Calculated properties

formula	space group	case	theory	energy above hull after full H removal [meV atom⁻¹]
BaGaSnH	P3m1, No. 156	element: H	DFT-r2SCAN	9
BaAuH3	P4/mbm	element: H	DFT-r2SCAN	27
Mn3GeH	Pm-3m, No. 221	element: H	DFT-r2SCAN	16
La2Al3GeH2	P1, No. 1	element: H	DFT-r2SCAN	0.0
Mn3SnH	Pm-3m, No. 221	element: H	DFT-r2SCAN	-18
Na2CdH4	Fddd, No. 70	element: H	DFT-r2SCAN	7
LaNiGeH	Cc, No. 9	element: H	DFT-PBE	-40